formula; space group; system; method; remark; result
Ge dangling bond (backed by two Si and one Ge) with N in place of the Ge near the interface of SiO2 on relaxed Si0.75Ge0.25(001); -; 0.9 angstroms inside the Si0.75Ge0.25 from interface 1; HSE06; one site in one model; "net spin moment (charge state -1) 1 μB; length of the N atom's shortest bond, to Si (charge state -1) 1.680 Å; intrinsic atomic orbital (IAO) charge of the N atom (charge state -1) -1.07 e; largest Hirshfeld spin of one atom, on Ge (charge state -1) 0.30 μB"
fluorinated bixbyite Y2O3(111), with 3.1 bridging F per nm²; -; recoil ejection of O from the surface, kick along the outward normal to the O atom, which has 4 O-Y bonds to the surface and lies 1.78 Å below the highest atom, 1.94 nm² cell at 0 K; HSE06 on r2SCAN geometries; not checked against measurements; frozen-atom removal energy (to take neutral O far away with every atom frozen) 9.45 eV
amorphous In-Zn oxide (In:Zn = 1:2); -; In atom (bonded to 6 O at 2.08 to 2.42 Å), defect-free, quenched sample 4; r2SCAN with semicore states; "such values missed their lab check, which had only other elements; a learned potential made the glass"; quadrupole coupling C_Q of ¹¹⁵In -151 MHz
bare, unpassivated (-111) surface of the monoclinic polymorph of HfO2; -; "I atom (bonded to Hf of the surface; accepting an H bond from O) of reacted HI (split into I (on Hf) and H (on O)), surface coverage 0.76 nm⁻²"; HSE06 ΔSCF on r2SCAN+rVV10 geometries; "not checked against measurements; other products may be lower"; core-level I 3d5/2 binding-energy shift (relative to I bonded to H in gaseous HI) -3.40 eV
cubic Ga3AlP4; P-43m; Sc-for-Al substitution, chemically ordered alloy; r²SCAN; -; Bader charge of the Sc atom (defect charge 0) 1.72 e
reaction Ni(iPr-amd)2* → Ni(CH3CH(CH3)NC(CH3)NC(CH3)CH3)(iPr-amd)* + H* on Al/Ni-terminated NiAl(110) precovered with 0.6 iPr-amd per nm²; -; 1.64 nm² cell, iPr-amd: N,N'-diisopropylacetamidinate; harmonic transition-state theory on r2SCAN+rVV10//rev-vdW-DF2; "the same calculation in rev-vdW-DF2 missed its lab check on clean surfaces' barriers; the layer rearranges into a higher form than its reference, and a lower one may exist; may be too fast, as any rise to the separated fragments isn't counted"; "log10 of the forward rate constant in s⁻¹ (200 °C) 0.9; log10 of the forward rate constant in s⁻¹ (300 °C) 3.1; log10 of the forward rate constant in s⁻¹ (400 °C) 4.6"
amorphous form of ZrF4; -; ligand transfer F* + AlCl(CH3)2 → Cl* + AlF(CH3)2, which hands Cl to a top Zr atom (originally bonded to 6 F), 1.39 nm² surface cell; RPBE//r2SCAN+rVV10; "not checked against measurements; one site of one small amorphous model"; "energy of the most strongly bound state found (relative to the separated reactants) -0.40 eV; reaction energy (from the most strongly bound state found to the separated products) 0.53 eV"
N on O's site near the interface of Al2O3 on GaN(0001); -; 4.6 Å into the amorphous Al2O3 from interface 2, the N face, (000-1), of GaN against Al2O3, at a site bonded to 3 Al; r²SCAN; "one site in one model; shallow levels aren't counted"; "stable charge with the Fermi level at the VBM of GaN 1 e; stable charge with the Fermi level at the CBM of GaN -1 e"
oxygen vacancy near the a-Y2O3/a-SiO2 interface; -; distance to interface 1 = 5.6 Å, in a-SiO2, Si coordination number 2; HSE06; "one site in one model; includes a wider rearrangement of the stack; an unsure charge correction; this method missed its lab check"; effective correlation energy U (charge +1) -2.04 eV
rutile tin(IV) oxide; -; Mo-for-Sn substitution, charge +1, spin 1/2, about D2h symmetry, nucleus: Sn with 6 O at 2.05 to 2.10 Å, 3.21 Å from the atom with the most spin, mean of 2 alike; r2SCAN on HSE06 geometries; -; net spin on the atom (in its Voronoi cell) 0.021 electrons
clean Ti(0001) single-crystal surface; -; ordered monolayer of the amine C8H19N (R-NH2 → RNH2*, R = octyl); rev-vdW-DF2; "this kind of calculation missed its lab check; r2SCAN+rVV10's magnetism here may be an artefact; at one density or more, without spin, though the layer may be magnetic"; packing density with the lowest energy per molecule (out of 3.85, 4.49 and 5.39) 3.85 molecules/nm²
cubic InAl3P4; P-43m; Co-for-Al substitution, chemically ordered alloy; DD-RSH-CAM; this method missed its lab check on levels; "zero phonon line (electron capture at charge 0) 2.20 eV; relaxation energy (electron capture at charge 0) 0.17 eV; mean phonon energy (electron capture at charge 0) 35 meV; lower bound on the Huang Rhys factor (electron capture at charge 0) 4.8; classical barrier to nonradiative capture (electron capture at charge 0) 6.06 eV; emission peak if radiative (electron capture at charge 0) 2.03 eV"
wurtzite ZnO; P63mc; Pb on Zn's site, net spin 1 μB at charge +1 and 0 μB at charge 0; r²SCAN; such values missed their lab check; "relaxation energy (charge +1, from the geometry of charge 0) 0.61 eV; Huang Rhys factor (charge +1, from the geometry of charge 0) 15; effective phonon energy (charge +1, along the +1/0 configuration coordinate) 34 meV; relaxation energy (charge 0, from the geometry of charge +1) 0.58 eV; Huang Rhys factor (charge 0, from the geometry of charge +1) 15; effective phonon energy (charge 0, along the +1/0 configuration coordinate) 31 meV"
GaAs(100)-(2×2), ending in As dimers with one H each; -; recoil ejection of H from the surface, outward normal impulse on an outermost hydrogen atom bound to 1 surface arsenic atom, recoil energy 3.245 eV, one trajectory in a 1.28 nm² simulation cell at 0 K; r2SCAN molecular dynamics; -; "gain in potential energy (at 2.31 fs) 1.12 eV; gain in potential energy (at 5.51 fs) 2.37 eV; gain in potential energy (at 10.48 fs) 2.85 eV; gain in potential energy (at 17.6 fs) 3.03 eV"
interstitial N in the subsurface of Al-terminated Al3Ti(110); -; N coverage 5.7 atoms/nm² (4 per cell), most weakly bound atom at its most stable subsurface site within 2.15 Å of the surface, the rest staying adsorbed; rev-vdW-DF2; this method missed its lab check on pure metals; energy relative to N on the surface 0.15 eV
amorphous phase of InGaZnO4 (270 K/ps quench); -; "O atom (bonded to 1 In, 2 Ga and 1 Zn; 2.62 Å from the defect) at an O vacancy holding one H (charge -1; as H on metal; the missing O was bonded to 1 In, 1 Ga and 2 Zn; nearest metals Ga at 1.7 Å, Zn at 1.9 Å, In at 2.1 Å, Zn at 2.2 Å and Zn at 3.4 Å)"; HSE06 on r2SCAN geometries; "such values missed their lab check; a learned potential made the glass; metals trap two of the electrons, and in HSE06 such forms are almost never as stable as charge +1"; quadrupole coupling C_Q of ¹⁷O -2.99 MHz
amorphous Ta2O5 with 4.7 OH per nm²; -; etch step HCl(g) → Cl (held as an anion, near the surface but with no covalent bond to it) + H (on 1 O) (HCl splitting its H-Cl bond, starting over Ta and O), 1.27 nm² cell; HSE06-D3(BJ)//r2SCAN+rVV10; "one patch of a glass that a learned potential made; the surface is metastable, as it has a lower form"; "calculated gap of the thin slab with its surface states (before the step) 4.80 eV; highest occupied level of the slab (before the step, relative to vacuum) -7.42 eV; lowest unoccupied level of the slab (before the step, relative to vacuum) -2.62 eV; calculated gap of the thin slab with its surface states (with the products adsorbed) 4.59 eV"
Hf0.25Zr0.75O2:Al (Pca2₁, 6.25% cation-site substitution, 1.56% of O sites vacant for charge balance); -; fully relaxed, single Zr23Hf7Al2O63 SQS; r2SCAN+rVV10; -; "mean static permittivity (at fixed strain) 27.5; static permittivity along the long axis a (at fixed strain) 20.5; static permittivity along b (at fixed strain) 27.2; static permittivity along the polar axis c (at fixed strain) 34.9"
In substituted at the Ti position in non-crystalline Ti38B25N37; -; unweighted average over sites; RPBE on r2SCAN geometries; "not checked against measurements; a learned potential made the glass"; substitution energy (against bulk In and bulk Ti) 4.33 eV
Si3H8* → SiH3SiHSiH3* + H* step on CoSi2(111) with Si termination and 4.0 Cp per nm² preadsorbed; -; surface cell area 1.49 nm²; rev-vdW-DF2; "this method missed its lab check on clean surfaces' barriers; the layer has a lower arrangement that the search missed; the barrier may be too high, as the path starts above the reactants' lowest state"; "activation barrier from the adsorbed reactant 1.55 eV; energy of the transition state relative to the gas-phase reactant 0.95 eV"
gaseous InCl(OiPr); -; name: chloro(isopropoxo)indium; binary-encounter-Bethe (BEB) theory on G0W0 levels//ωB97X-D3(BJ); not checked against measurements; electron energy at the peak of the ionization cross section 76 eV
uncovered (111) face of iridium; -; band of the antisymmetric deformation of CH3 bonded to C (4 modes per cell) at the reacting site before the step ZnEt* → Zn* + Et* (earlier: ZnEt2 dissociates at its bond to Et), cell area 1.0 nm²; r2SCAN+rVV10; "such values missed their lab check in r2SCAN+rVV10; noisy force constants"; "harmonic wavenumber of the band's lowest mode 1438 cm-1; harmonic wavenumber of the band's highest mode 1478 cm-1"
HfF4(100); -; ligand transfer F* + SnCl4 → Cl* + SnFCl3, which hands Cl to a top Hf atom (originally bonded to 6 F), 1.52 nm² surface cell; transition-state theory on HSE06-D3(BJ)//r2SCAN+rVV10; "r2SCAN+rVV10 missed its lab check on barriers; a higher saddle may lie on the way; the products lie above the transition state"; "log10 of the rate of crossing the barrier in s⁻¹ (from the gas at 1 Torr, per free site, 150 °C) 2.0; log10 of the rate of crossing the barrier in s⁻¹ (from the gas at 1 Torr, per free site, 250 °C) 1.6; log10 of the rate of crossing the barrier in s⁻¹ (from the gas at 1 Torr, per free site, 350 °C) 1.3; log10 of the rate constant of crossing the barrier in s⁻¹ (from the adsorbed state, 150 °C) 6.5; log10 of the rate constant of crossing the barrier in s⁻¹ (from the adsorbed state, 250 °C) 7.5; log10 of the rate constant of crossing the barrier in s⁻¹ (from the adsorbed state, 350 °C) 8.3"
aluminium nitride; -; Be-C pair (Be_Al–C_N), charge 0, atom: Al with 3 N at 1.87 to 1.92 Å and 1 C at 1.93 Å, 1.9 Å from the defect; r2SCAN ΔSCF; such values missed their lab check, which had only other elements; "core-level Al 2p binding-energy shift (relative to the perfect crystal) -0.47 eV; initial-state part of the Al 2p shift (relative to the perfect crystal) -0.35 eV; final-state (screening) part of the Al 2p shift (relative to the perfect crystal) -0.12 eV"
Fd-3m diamond doped to a level of 1.4×10²¹/cm³ by replacing 0.781% of its C with Si; -; periodically doped with neutral impurities, r2SCAN cell parameters from before doping; r²SCAN; -; "mean linear lattice strain if the cell were freed 0.422 %; linear lattice strain per dopant density 3.04 Å³"
the aqueous cleavage of the Ge-O bond of Ge(OH)3-OSiH3 (a cluster model of SiGe's oxide) by oxalic acid; -; 3 further explicit waters, etchant at 1 mol/L, an alternative to the lowest path found, associative path; r2SCAN-D4/SMD//B3LYP-D4; this method missed its lab check; Gibbs energy barrier at 25 °C (largest rise from the reactants or any minimum reached first) 37.8 kJ/mol
amorphous HfOF2; -; ligand transfer F* + AlCl(CH3)2 → Cl* + AlF(CH3)2, which hands Cl to a top Hf atom (originally bonded to 6 F), 1.39 nm² cell; transition-state theory on RPBE//r2SCAN+rVV10; "r2SCAN+rVV10 missed its lab check on barriers; a lower path may exist; one site of one small amorphous model; the barrier may be largely the molecule's release from another site; this method's largest rise lies between other states"; "log10 of the rate of crossing the barrier in s⁻¹ (from the gas at 1 Torr, per free site, 350 °C) -3.5; log10 of the rate constant of crossing the barrier in s⁻¹ (from the adsorbed state, 150 °C) 4.2; log10 of the rate constant of crossing the barrier in s⁻¹ (from the adsorbed state, 250 °C) 5.6; log10 of the rate constant of crossing the barrier in s⁻¹ (from the adsorbed state, 350 °C) 6.6"
OH on Rh(111) with 2.5 Me-amd nm⁻² preadsorbed; -; 1.57 nm² cell, Me-amd: N,N'-dimethylacetamidinate; r2SCAN+rVV10//rev-vdW-DF2; "the same calculation in rev-vdW-DF2 missed its lab check on clean surfaces; the slab's lower magnetic state isn't used"; formation energy (against H2O(g) and H2(g)) -0.19 eV
gas-phase dissociation TeH(hmds)⁻ → TeH⁻ + hmds; -; hmds: bis(trimethylsilyl)amido; ωB97M-V//ωB97X-D3(BJ); not checked against measurements; dissociation energy at 0 K 1.29 eV
the gas-phase dissociative ionization e⁻ + BMe2(acac) → BMe(acac)⁺ + CH3 + 2 e⁻; -; acac: acetylacetonato; CCSD(T)//ωB97X-D3(BJ); not checked against measurements; thermochemical threshold energy at 0 K 8.15 eV
θ-aluminum(III) oxide; C2/m; N-N pair (N_O–N_O), charge +1, spin 1/2, on the O site with 3 Al at a mean 1.79 Å and the O site with 3 Al at a mean 1.79 Å, about C2h symmetry, nucleus: Al with 4 O at 1.75 to 1.80 Å, 4.56 Å from the atom with the most spin, mean of 4 alike; r2SCAN on HSE06 geometries; this charge is never the stable one; "quadrupole coupling eQVzz/h of ²⁷Al 5.78 MHz; net spin on the atom (in its Voronoi cell) 0.001 electrons"
rutile titanium(IV) oxide; P4_2/mnm; Os-for-Ti substitution, charge +3, spin 1/2, about D2h symmetry, nucleus: O with 3 Ti at 1.93 to 2.00 Å, 3.5 Å from the atom with the most spin, mean of 4 alike; DD-PBE0 on HSE06 geometries; -; "isotropic ¹⁷O hyperfine coupling a -0.10 MHz; axial ¹⁷O hyperfine coupling b (A∥ = a + 2b) -0.77 MHz; net spin on the atom (in its Voronoi cell) 0.003 electrons"